Simulation summary

According to r2SCAN with HSE06 band edges, a Li-on-Al antisite (Li_Al) in half-Heusler AlGeLi (growth conditions giving the lowest defect formation energy) has a defect formation energy at mid-gap of 0.58 eV.

At the r2SCAN level, a beta-O₄SiSr₂(001) slab (space group #14) (top layer Sr, then O, from the bulk band edges) shows an electron affinity of -0.9 eV.

According to HSE06, a random substitutional alloy of Cu₂SiSe₁.₅S₁.₅ (space group #9) has a calculated bandgap of 1.9 eV.

According to r2SCAN+rVV10 with HSE06 band edges, a Te-on-Cd antisite (Te_Cd) in ordered Hg₀.₁₂₅Cd₀.₈₇₅Te (space group #216) (24g (0.0, 0.25, 0.25)) (remark: further charges may be stable) has a spectral width of the emission at room temperature (e⁻ capture, initial q = +1) of 0.31 eV.

At the r2SCAN+rVV10 level, the (001) surface of ScSbS3 (space group P21/m) (ending in 2 S over Sb, from the bulk band edges) shows an IP of 5.7 eV.

According to HSE06, the Y-F pair (Y_Ti–F_O) in anatase O₂Ti has a spin magnetic moment in the +1 charge state of 1 μ_B and a spin magnetic moment in the 0 charge state of 0 μ_B.

At the HSE06 level, the vacancy-Ca pair (V_O–Ca_Zr) in monoclinic O₂Zr shows a metastable E(+/0) - E_VBM of 0.59 eV and a metastable E_CBM - E(+/0) of 4.62 eV.

At the r2SCAN level, a (10-10)-oriented surface of BaV₆O₁₁ (barium vanadium oxide) (space group #194) (top layer 2 O (out of BaVO₄), then 4 V, BaVO₄ and O) shows a work function φ of 4.1 eV.

At the r2SCAN+rVV10 with HSE06 band edges level, a Mg-for-In substitution (Mg_In) in Ag₂InGaTe₄ (silver indium gallium telluride) (space group #82) shows an E(0/-) - E_VBM of 0.04 eV and an E_CBM - E(0/-) of 1.09 eV.

At the DD-RSH-CAM level, a Hg-on-Cd antisite (Hg_Cd) in ordered Hg₀.₇₅Cd₀.₂₅S (space group #31) (remark: further charges may be stable) shows an E(2+/0) - E_VBM of 0.13 eV and an E_CBM - E(2+/0) of 0.99 eV.

According to HSE06, a Sc-on-Nb antisite (Sc_Nb) in ScNbO₄ (scandium niobium oxide) (space group #30) has an E(+/0) - E_VBM of 0.88 eV, an E_CBM - E(+/0) of 4.04 eV, an E(0/-) - E_VBM of 1.16 eV, an E_CBM - E(0/-) of 3.75 eV, an E(-/2-) - E_VBM of 1.36 eV and an E_CBM - E(-/2-) of 3.56 eV.

At the HSE06 level, an interstitial Pd atom (Pdᵢ) in monoclinic HfO₂ (space group #14) shows a FWHM at room temperature of the luminescence from hole capture by a centre of charge +1 of 0.75 eV.

According to r2SCAN, a random substitutional alloy of Al₃InC₃ (space group #166) has a formation energy per atom of 0.1 eV/atom.

At the r2SCAN+rVV10 with HSE06 band edges level, I on Se's site in Hg2P2Se6 (space group C2/c) (site 8f at 0.21 0.11 0.16, in the growth that favours it most) (remark: further charges may be stable) shows a formation energy at the VBM for charge state +1 of 0.43 eV, a formation energy at the VBM for charge state 0 of 1.84 eV and a formation energy at the VBM for charge state -1 of 3.07 eV.

At the DD-RSH-CAM level, a Li-for-Mg substitution (Li_Mg) in α-As₂Mg₃ (remark: further charges may be stable) shows an E(+/0) - E_VBM of 0.04 eV, an E_CBM - E(+/0) of 2.28 eV, an E(0/-) - E_VBM of 0.22 eV and an E_CBM - E(0/-) of 2.10 eV.

At the r2SCAN level, a neutral Pd vacancy (V_Pd) in intermetallic Sr₄PdTl₃ (space group #123) (at the Pd-rich extreme) shows a formation energy without structural relaxation of 1.00 eV and a change in net magnetisation of 0.0 μ_B.

At the HSE06 level, a (10-11)-oriented surface of Y₂AgCuO₄ (yttrium silver copper oxide) (space group #187) (top layer a half-occupied layer of Y, then O, from the bulk band edges) shows an IP of 3.8 eV.

According to HSE06, a B vacancy (V_B) in beta-B₂O₃ (space group #36) has an E(2-/3-) - E_VBM of 4.95 eV and an E_CBM - E(2-/3-) of 5.69 eV.

At the r2SCAN level, the (01-12) surface of Mg4PdPt2Ag (space group R-3m) (ending in half a plane of PdAg over 2 Mg) shows a mean surface excess energy per unit area of 1.26 J/m² and an azimuthally averaged mean surface stress (tensile > 0) of 1.7 N/m.

At the r2SCAN+rVV10 level, an isolated Y solute atom in ordered InSb₀.₁₂₅As₀.₈₇₅ (space group #216) (remark: it replaces In; with a chemical potential of -0.4 eV for the replaced atom) shows an enthalpy of dissolution of the solute from its elemental form of -1.78 eV.

According to r2SCAN with HSE06 band edges, a Sn vacancy (V_Sn) in PtSnSe (platinum tin selenide) (space group #29) (growth conditions giving the lowest defect formation energy) has a formation energy at the VBM for charge state +2 of 1.05 eV, a formation energy at the VBM for charge state +1 of 1.54 eV and a formation energy at the VBM for charge state 0 of 2.18 eV.

At the r2SCAN with HSE06 band edges level, a native N interstitial (Nᵢ) in baddeleyite-type NNbO (remark: further charges may be stable) shows a zero-phonon line energy E_ZPL for capture of an electron by the defect with charge 0 of 1.52 eV, a relaxation energy for electron capture in charge state 0 of 0.59 eV, an average phonon energy ⟨ħω⟩ for electron trapping at a defect of charge 0 of 74 meV, a lower bound on the HR factor for electron capture at charge 0 of 8.0, a classical ΔEb for nonradiative electron capture at charge 0 of 0.37 eV and a vertical emission energy for radiative electron capture by the 0 state of 0.93 eV.

According to r2SCAN+rVV10, an intermetallic La₃Au₃Bi₄(110) slab (space group #220) (top layer a half-occupied layer of Bi, then LaAu) has a scalar surface stress ½ Tr f (positive if tensile) of 1.1 N/m.

According to r2SCAN, an intermetallic ThMg₂(111) slab (space group #227) (top layer 3 Mg, then Th) has a work function φ of 3.8 eV.